DFT results

## amorphous InGaZn4O7 with an amorphous Al2O3 overlayer, Al atom (bonded to 5 O at 1.82 to 1.97 Å; 2.6 Å from the defect's centre; 1.9 Å into the amorphous Al2O3 from the interface) at interstitial H (charge +1; 1.1 Å into the amorphous Al2O3 from the interface) in a stack
HSE06 ΔSCF results
remark: atoms' shifts narrowly missed their lab check; one small model of the interface; the frozen core made Al's shifts 12% off in test molecules
Al 2p binding energy shift with respect to the same atom without the defect: 0.88 eV